{"compound": "amorphous indium gallium zinc oxide with an atomic ratio of In:Ga:Zn = 3:1:1", "system": "O atom (bonded to 3 In; 3.35 Å from the defect) at an O vacancy holding two H (charge +2; as one H on metal and a hydroxyl; the missing O was bonded to 3 In and 1 Zn; nearest metals In at 2.1 Å, In at 2.2 Å, Zn at 2.7 Å, In at 2.7 Å and Zn at 2.9 Å)", "method": "HSE06 on r2SCAN geometries", "remark": "such values missed their lab check; a learned potential made the glass", "¹⁷O NMR quadrupolar coupling parameter C_Q [MHz]": 5.44}